DFT results

1. Hf₂ZrAg (P4/mmm): r2SCAN-L computed band-gap energy 0.0 eV
2. Cs₂TeCl₄I₂ (I4/mmm): r2SCAN atomic volume 38 Å3/atom
3. Ru₂PtNi (Cmmm): HSE03 computed band-gap energy 0.0 eV
4. Ba₃CaSe₄ (P4/mmm): PBEsol formation enthalpy -2.0 eV per atom